First-principles data

Calculations on a sheet of NbSSe (No. 160) (layer count 1) with optB88-vdW (remark: doubtful) yield a work function of 5.85 eV.
With DFT-PBEsol, we obtain for a Mg_{Sb} center (5-fold site) in a sheet of BiSbTe3 (1 in every 6 substituted) (remark: doubtful) a work function of 4.53 eV.
With DFT-PBEsol, we obtain for a (010)-oriented PdNiGe2 surface (No. 26) (t_film = 12.0 Å) a work function of 4.35 eV.
With DFT-PBE, we obtain for a (100)-oriented LaScSi surface (No. 139) (t_film = 4.3 Å) a work function of 2.82 eV.